r²SCAN predicts that an O atom (bonded to 2 In and 1 Ga; 2.99 Å from the defect) at interstitial H (charge -1; as a hydroxyl; nearest metals Ga at 2.3 Å, In at 2.6 Å, Zn at 3.0 Å, Ga at 3.1 Å and In at 3.1 Å) in low-density amorphous InGaZnO₄ (4.75 g/cm³) (remark: not checked against measurements; a learned potential made the glass; metals trap two of the electrons, and in HSE06 such forms are almost never as stable as charge +1; without the cell's charged background, about 0.2 eV higher per unit of positive charge; with the core hole its sign may differ) has a ΔEB(O 1s, initial state) with respect to the pristine-film O average of -0.14 eV and an O 1s binding energy shift in the initial-state approximation, relative to the same atom without the defect of -0.11 eV.
PBEsol ΔSCF on r2SCAN+rVV10 geometries predicts that a Cl atom (in Cl3Hf; bonded to Hf; one of 3 alike) of the adsorbed product of the step O-H* + HfCl4 → O-HfCl3* + HCl on OH-terminated α-quartz SiO₂(0001) with 9.7 OH nm⁻² as geminal silanols (adsorbed at an areal density of 0.70/nm²) (remark: not checked against measurements; the product may have lower forms) has a Cl 2p3/2 CLS vs. Hf-bonded Cl in gas-phase HfCl₄ of -1.33 eV.